Relaxed structures from a DFT study of the gas-phase abstraction Ir(Me-amd)(CO)2 + OH → Ir(CH3NC(CH3)NCH2)(CO)2 + H2O; Me-amd: N,N'-dimethylacetamidinate

They can include metastable forms and fragments. Learned potentials proposed many of the starting structures.

The products' complex (6 C, 10 H, 1 Ir, 2 N and 3 O atoms, doublet), relaxed in ωB97X-D3(BJ):
22
pbc="F F F"
Ir -0.966 0.53 -1.367
C -1.04 -1.99 0.731
H -1.333 -2.086 1.79
H -0.127 -2.586 0.56
H -1.849 -2.417 0.123
N -0.851 -0.608 0.354
C -0.058 0.252 1.001
C 0.652 0.034 2.294
H 1.735 -0.05 2.102
H 0.314 -0.885 2.788
H 0.489 0.886 2.972
N 0.057 1.366 0.254
C 0.779 2.466 0.528
H 0.768 3.283 -0.191
H 1.343 2.547 1.46
H 1.218 -0.841 -1.218
C -1.892 -0.578 -2.537
O -2.461 -1.291 -3.23
C -0.788 1.837 -2.683
O -0.638 2.66 -3.465
O 1.959 -1.331 -0.824
H 2.688 -1.197 -1.441

The reactants' complex (6 C, 10 H, 1 Ir, 2 N and 3 O atoms, doublet), relaxed in ωB97X-D3(BJ):
22
pbc="F F F"
Ir -0.192 0.162 -1.575
C -1.217 -2.104 0.452
H -0.873 -2.718 1.3
H -1.56 -2.79 -0.337
H -2.075 -1.493 0.781
N -0.155 -1.275 -0.073
C 0.625 -0.514 0.691
C 0.727 -0.601 2.18
H 1.706 -0.254 2.534
H 0.562 -1.628 2.531
H -0.051 0.046 2.618
N 1.221 0.403 -0.069
C 1.824 1.605 0.461
H 2.439 2.074 -0.321
H 1.054 2.329 0.782
H 2.483 1.386 1.317
C -1.48 -0.537 -2.756
O -2.278 -0.993 -3.436
C 0.243 1.565 -2.751
O 0.533 2.438 -3.429
O -1.444 1.186 -0.211
H -2.091 1.715 -0.689

The products' complex (6 C, 10 H, 1 Ir, 2 N and 3 O atoms, doublet), relaxed in ωB97X-D3(BJ):
22
pbc="F F F"
Ir -0.764 0.751 -1.389
C -1.352 -1.869 0.492
H -1.739 -1.998 1.517
H -0.516 -2.573 0.337
H -2.16 -2.136 -0.203
N -0.95 -0.504 0.241
C -0.109 0.192 1.012
C 0.451 -0.205 2.335
H 0.322 0.607 3.067
H 1.53 -0.402 2.227
H -0.031 -1.112 2.72
N 0.218 1.326 0.365
C 1.05 2.296 0.781
H 1.212 3.153 0.129
H 1.533 2.237 1.758
H 1.192 -0.928 -1.186
C -1.724 -0.137 -2.711
O -2.319 -0.717 -3.499
C -0.299 2.105 -2.582
O 0.025 2.95 -3.285
O 1.823 -1.549 -0.785
H 2.608 -1.485 -1.342
